Simulation summary

(0 3 1) Nb$_{3}$C surface (Pmmn, no. 59)
functional: r2SCAN
work function φ: 3.82 eV

(1 3 1) Mo$_{3}$N$_{2}$ surface (C2/m, no. 12)
functional: r2SCAN
work function φ: 4.10 eV

(1 0 0) Zr$_{5}$Si$_{2}$Sb$_{2}$ surface (Cmce, no. 64)
functional: r2SCAN
work function φ: 4.63 eV

(1 0 1) VCr$_{8}$ surface (I4/mmm, no. 139)
functional: r2SCAN
work function φ: 3.68 eV

(5 2 0) SrPtSi surface (P2$_{1}$3, no. 198)
functional: r2SCAN
work function φ: 3.50 eV

(0 1 0) Ba$_{3}$ZnAl$_{4}$ surface (Pmmn, no. 59)
functional: r2SCAN
work function φ: 1.63 eV

(3 0 1) Nb$_{5}$Ga$_{3}$ surface (I4/mcm, no. 140)
functional: r2SCAN
work function φ: 4.13 eV

Nb5Si3 (I4/mcm), (111) surface
functional: r2SCAN
work function φ: 4.19 eV

(1 0 0) LiMg$_{3}$Zn surface (Cmcm, no. 63)
functional: r2SCAN
work function φ: 3.88 eV

(2 1 1) ErMnAl surface (Imma, no. 74)
functional: r2SCAN
work function φ: 3.78 eV

(2 0 1) Sc$_{4}$Pd$_{2}$In$_{5}$ surface (Pbam, no. 55)
functional: r2SCAN
work function φ: 3.95 eV

(20-21) CeGa$_{2}$ surface (P6/mmm, no. 191)
functional: r2SCAN
work function φ: 3.84 eV

(0 2 3) Sc$_{3}$Se surface (Cmcm, no. 63)
functional: r2SCAN
work function φ: 3.46 eV

(1 1 2) NaIrIn$_{5}$ surface (P4/mmm, no. 123)
functional: r2SCAN
work function φ: 3.97 eV

ZrTa2C2 (R-3m), (01-18) surface
functional: r2SCAN
work function φ: 3.53 eV

(1 1 2) PdAu$_{3}$ surface (I4/mmm, no. 139)
functional: r2SCAN+rVV10
work function φ: 5.27 eV